Simulation summary

We ran HSE06 on H_i near the interfaces of Hf0.5Zr0.5O2 with a SiO2 interlayer on Si(001) (SiO2 on the top face of Si(001), in the amorphous SiO2 1.6 Å from interface 1, 1-fold Si-coordinated at charge +1, 1-fold at charge -1) (remark: one site in one model; this method missed its lab check) and found that its one third of the trace of the 1H hyperfine tensor A, atom with the most spin, charge state 0 is 1453.3 MHz. When the band of the C-C stretch of CH bonded to two C (mixed with the bend of CH bonded to two C; the highest in wavenumber of 4 such; 2 modes per cell) at the reacting site after the step O-H* + SiPh(OMe)3 → O-SiPh(OMe)2* + MeOH on amorphous SiO2 with 4.1 OH per nm² (1.5 nm² cell) is calculated with r²SCAN+rVV10 (remark: one small patch, and a learned potential made the glass; the product may have lower forms), the d_avg of the bonds involved in the stretching mode is 1.394 Å, the longitudinal Cartesian force constant between the bonded atoms is 31.9 eV/Å² and the contribution of the assigned motion to the band is 59 %. When a Ga atom (bonded to 4 O and 1 H; to 5 O without the defect; 2.00 Å from the defect) at an O vacancy holding two H (charge +2; as one H on metal and a hydroxyl; the missing O was bonded to 1 In, 1 Ga and 2 Zn; nearest metals Zn at 1.7 Å, Ga at 2.0 Å, Zn at 2.1 Å, In at 3.0 Å and Ga at 3.4 Å) in non-crystalline In–Ga–Zn oxide with [In]:[Ga]:[Zn] = 3:1:2 is calculated with r2SCAN (remark: such values missed their lab check; a learned potential made the glass; includes a lasting rearrangement of the glass), the ⁷¹Ga C_Q is 21.5 MHz and the quadrupolar asymmetry parameter ηQ is 0.50. When an isolated pair of neutral Ti and As atoms (lowest electronic state found, relative to the separate atoms) is calculated with scalar-relativistic PBE0 (remark: not checked against measurements), the pair potential V(r) at r = 0.6 Å is 685.9 eV, the pair potential V(r) at r = 0.7 Å is 414.1 eV, the pair potential V(r) at r = 0.8 Å is 263.1 eV, the pair potential V(r) at r = 0.9 Å is 169.0 eV, the pair potential V(r) at r = 1 Å is 107.9 eV and the pair potential V(r) at r = 1.1 Å is 68.44 eV. When the initial uptake of tetrakis(dimethylamido)molybdenum with no inhibitor on bare TiN(100) versus amorphous Al2O3 with 7.2 OH per nm² (precursor at 10 Pa) is calculated with transition-state theory on optB88-vdW//r²SCAN+rVV10 (no better than guessing on published processes) (remark: r2SCAN+rVV10 missed its lab check on sticking probabilities; first steps on ideal surfaces, not a film's selectivity; one patch of a glass that a learned potential made; the slab has a lower form; this approach missed its lab check on selectivity; uptake on TiN(100) may be too high), the log₁₀ of the uptake-rate ratio of TiN(100) to Al2O3 at 150 °C is 0.0, the log₁₀ of the uptake-rate ratio of TiN(100) to Al2O3 at 250 °C is 0.0 and the log₁₀ of the uptake-rate ratio of TiN(100) to Al2O3 at 350 °C is 0.1. When the 24 Ga atoms in amorphous InGaZnO4 (defect-free, quenched sample 4) is calculated with r²SCAN with semicore states (remark: such values missed their lab check; a learned potential made the glass), the mean absolute ⁷¹Ga NQCC (C_Q) over all Ga nuclei is 17.4 MHz, the average absolute nuclear quadrupole coupling constant (C_Q) of ⁷¹Ga for the 17 sites with 4-fold oxygen coordination is 19.1 MHz and the average absolute nuclear quadrupole coupling constant (C_Q) of ⁷¹Ga for the 5 sites with 5-fold oxygen coordination is 14.5 MHz. We ran r²SCAN with HSE06 band edges on interstitial Ti in beta-MoSi2 [P6222] (remark: an unsure finite-size correction; a lower state may be missing; this method missed its lab check on levels) and found that its ZPL (h⁺ capture at q = +1) is 0.28 eV, its lattice reorganization energy λ (h⁺ capture, initial q = +1) is 0.09 eV and its emission linewidth at 300 K for hole capture by the +1 charge state is 0.16 eV. We ran r²SCAN-D4//ωB97X-D3(BJ) on gas-phase abstraction from SiH2I2 by CH3 to form SiHI2 and CH4 (remark: the same calculation in ωB97M-V missed its lab check on activation energies) and found that its H(TS) − H(separated reactants) at 298 K on the doublet (S = 1/2) surface is 5.4 kJ/mol. We ran r²SCAN ΔSCF on r²SCAN+rVV10 geometries on a W atom (in F3W; bonded to 3 F, and to 2 Mo of the surface) of the adsorbed product of the step WF4* → WF3* + F* (earlier: WF6 dissociates at its bond to F, then the fragment gives F to the face) on clean (110) surface of molybdenum (coverage = 0.89/nm2) (remark: not checked against measurements; the product may have lower forms; less sure for a transition metal in a compound) and found that its ΔEB(W 4f7/2) relative to W bound to 6 F in WF6(g), with the adsorbate-free work function φ added to the Fermi-referenced EB is -9.27 eV, its initial-state component of the W 4f7/2 XPS chemical shift with respect to W coordinated by 6 F in gaseous WF6, after addition of the adsorbate-free substrate's work function is -4.85 eV and its core-hole relaxation component of the tungsten 4f7/2 binding energy shift relative to W bonded to 6 F in an isolated WF6 molecule, vacuum-aligned by adding the work function of the adsorbate-free slab is -4.42 eV. We ran r²SCAN on r²SCAN+rVV10 geometries on the reaction Si-O + H2O → Si-OH + H-O of one molecule with one Si-O bond in amorphous Al2SiO5 (at one 1.61 Å bond picked as typical, with the attacked Si bonded to 4 O, and the leaving O to 2 Si at an angle of 144° to the bond) (remark: barely checked against measurements; a learned potential made the glass; other bonds change too; probably about 0.2 eV too low, to judge by coupled cluster on molecules; the search is unsure in glasses with a metal; the highest of 2 saddles; includes the molecule's move from another atom, where it may react more easily; a higher saddle may lie on the way) and found that its Ea (from the molecule's lowest state next to the bond) is 2.65 eV. When the reaction producing HfF(OH)3 plus Y(OH)3(H2O) from Y(OH)2(OHf(OH)3)(H2O) and HF in aqueous medium (solutes in molecular (undissociated) form, 1 M in pure water, implicit solvation only) is calculated with ωB97M-V/C-PCM//B3LYP-D4 (remark: checked against only a few measurements), the ΔrG(25 °C) is -32.1 kJ/mol. We ran PBEsol on t-Hf0.5Zr0.5O2:Pb (P42/nmc) with 9.38% Pb on the cation sublattice and 4.69% charge-compensating V_O on the O sublattice (fully relaxed, single Zr15Hf14Pb3O61 SQS) (remark: the same calculation in r2SCAN+rVV10 missed its lab check; the tetragonal cell is distorted, and is tetragonal only on average) and found that its relative energy (polar Pca2_1 phase = 0) is -20.4 meV per formula unit. When N on O's site in amorphous Ga-Zn oxide (Ga:Zn = 5:1) (at an O site originally bonded to Ga at 1.84 Å, Ga at 1.86 Å, Zn at 2.03 Å, Fermi level at the conduction band minimum, against ½N2 and ½O2) is calculated with HSE06 (relaxed in HSE06) (remark: a learned potential made the glass; not checked against measurements, and a related check on crystals missed; one site in one model), the E_form, charge state +1 is 6.36 eV, the E_form, charge state 0 is 4.57 eV and the E_form, charge state -1 is 2.89 eV. We ran PBEsol on the band of the bend of SiH bonded to Cl and two Ge (mixed with the wag of SiH2 bonded to two Ge; the lower in wavenumber of 2 such; one mode per cell) at the reacting site before the step Cl* + H* → HCl(g) (with both atoms from the first of two neighbouring top atoms that aren't dimerised (SiH-Cl and SiH-H); each site atom also has an outer H) on otherwise H-covered Ge(001)-2×1, with its top layer of Si (slab model with a cell area of 2.6 nm²) (remark: not checked against measurements) and found that its IR band intensity per simulation cell (electric field along the surface normal) is 0.0 km/mol. We ran RPBE//rev-vdW-DF2 on Al(C2H5)2Cp adsorbed on Al-terminated γ-TiAl(110) (remark: the same calculation in rev-vdW-DF2 missed its lab check; some starts fell apart, so it may be short-lived) and found that its formation energy (against Al(C2H5)2Cp(g)) is 0.27 eV and its E_form (ref. Al(s), CH4(g), H2(g)) is 10.01 eV. We ran r²SCAN + a wind-force scattering model on the vacancy-mediated Mo self-diffusion jump in Mo3Si [Pm-3n] (d = 2.44 Å, Δ(x, y, z) = (0, 0, 0.5) in fractional coordinates) (remark: this method missed its lab check; the calculated sign isn't robust; its sign is often wrong in transition metals) and found that its electron-wind coefficient K = Z*_wind ρ for current along the jump (negative for a push along the electron flow) is 29 uOhm cm. We ran PW6B95-D3(BJ)//ωB97X-D3(BJ) on the gas-phase protolysis Ir(MeCp)(chd) + HCOOH → Ir(HCOO)(chd) + MeCpH (MeCpH: 1-methylcyclopentadiene, chd: 1,3-cyclohexadiene) (remark: the same calculation in ωB97M-V missed its lab check on activation energies) and found that its enthalpy of activation at 298 K (singlet pathway, from separated reactants) is 139.7 kJ/mol. We ran ωB97M-V//ωB97X-D3(BJ) on the dissociation of gaseous MoCl5(SH)⁻ into MoCl5 and SH⁻ (remark: not checked against measurements; far from the other functionals) and found that its energy change on dissociation at 0 K is 3.01 eV. When the gas-phase reaction SiMe3(NiPr2) → SiMe3 + NiPr2 is calculated with CCSD(T)//PBE0-D3(BJ) (remark: not checked against measurements), the reaction enthalpy for bond cleavage at 298 K is 385.6 kJ/mol. We ran r2SCAN on interstitial Au in α-Al2O3 [R-3c] (net spin 1 μB at charge 0 and 0 μB at charge -1) (remark: one charge is never the lowest (negative U)) and found that its configuration coordinate displacement ΔQ for the 0/-1 transition is 5.07 amu^½ Å and its largest single-atom relaxation between charge states 0 and -1 is 0.55 Å. When Cd-substituted GaAs (F-43m, Ga-site dopant fraction 6.25%, dopant concentration 1.4×10²¹ cm⁻³) (neutral dopants in a periodic supercell, undoped r2SCAN lattice parameters, without SOC) is calculated with r2SCAN (remark: not checked against measurements), the rigid-band EV − EF of the undoped host at the same hole density is 0.348 eV and the N(EF) of the undoped host with rigid bands at the same hole concentration is 6.4e+21 per eV per cm³. When the fcc Cu(111) / L12 Zr3Al(111) junction (listed from the bottom up, matched at 19:3 surface cells, strained by up to 1.4%, each crystal's close-packed rows turned from the last one's by 7°) is calculated with RPBE (remark: the same calculation in r2SCAN missed its lab check; an idealized interface), the work of adhesion between the lower Cu and the upper Zr3Al is 2.51 J/m². We ran scalar-relativistic PBE0 on a free pair of neutral selenium and tantalum atoms (collision: head-on, energy: CM frame, electronic state: lowest found) (remark: not checked against measurements) and found that its minimum internuclear distance at a collision energy of 1000 eV is 0.671 Å and its minimum internuclear distance at a collision energy of 3000 eV is 0.4963 Å. We ran DD-PBE0 on HSE06 geometries on Al on Ti's site in tetragonal SrTiO3 [I4/mcm] (charge 0, spin 1/2, about C1 symmetry, nucleus: Sr with 12 O at 2.65 to 2.86 Å, 2.79 Å from the atom with the most spin, mean of 2 alike) (remark: this charge is never the stable one; some of the distortion may be the host's own; the isotropic part lacks core polarization) and found that its ⁸⁷Sr Fermi contact constant a is 3.18 MHz and its axial part (A∥ − A_iso)/2 of the ⁸⁷Sr hyperfine interaction is -0.23 MHz.